Simulation summary

According to r²SCAN+U, PbCr2SeO8 (Cmmm) has a ρ of 6.73 g/cm³ and an E_hull (compound itself excluded from the hull) of 204 meV atom⁻¹.